Simulation summary

HSE06 (relaxed in HSE06) run on Cl_O defect in a-Ga-Zn-O (Ga/Zn = 2/1) (remark: a learned potential made the glass; not checked against measurements) finished: standard deviation over sites of the reaction energy for filling the O vacancy from ½Cl2 (charge 0 when empty, +1 when filled, Fermi level at the CBM) = 0.39 eV, standard deviation over sites of the reaction energy for filling the O vacancy from ½Cl2 (charge +2 when empty, +1 when filled, Fermi level at the CBM) = 0.20 eV
HSE06 (relaxed in HSE06) run on substitutional fluorine impurity (F_O) in amorphous In-Ga-Zn-O of composition In:Ga:Zn = 1:3:6 (remark: a learned potential made the glass; not checked against measurements) finished: standard deviation over sites of the reaction energy for filling the O vacancy from ½F2 (charge 0 when empty, +1 when filled, Fermi level at the CBM) = 0.37 eV